With PBE, we obtain for Bi at the Mo position (Bi_{Mo}) in ordered W₀.₅Mo₀.₅Se₂ (P1̄, No. 2) (1/4 substitution) a calculated HOMO-LUMO gap of 0.000 eV.
With PBEsol, we obtain for neutral interstitial O (Oᵢ) in CSi₂ (P3m1, No. 156) (24 atoms per supercell) (remark: doubtful: the cells may differ in a second way, such as a distortion that only some of them made, so their differences needn't come from the stated change) a greatest distance moved by any host atom of 1.200 Å.
With PBEsol, we obtain for the (111) face of palladium (t_film = 4.5 Å) a mean nearest-neighbor separation of 2.739 Å, a height difference between the highest and lowest nuclei in the film of 2.248 Å and a shortest interatomic distance d_min of 2.739 Å.
Calculations on GaAlTeO6 (P-421m) with r²SCAN yield a volume per atom of 10.0 Å3/atom.
With HSE06, we obtain for a sheet of Li₄OI₂ an E_vac − E_CBM of 1.27 eV.
With PBE, we obtain for TiNbSi₂ (Immm, No. 71) a volume per atom of 15.3 Å3/atom.
With LDA, we obtain for a neutral vacancy on the Cl sublattice (V_{Cl}) (5-fold site) in Rb₃Cr₂Cl₉ (P6₃/mmc, No. 194) (28 atoms per supercell) a calculated HOMO-LUMO gap of 0.319 eV.
With revPBE, we obtain for the (0001) face of hcp gadolinium metal (P6₃/mmc, No. 194) (t_film = 8.7 Å) a largest atomic spin magnetic moment of 8.336 μ_B.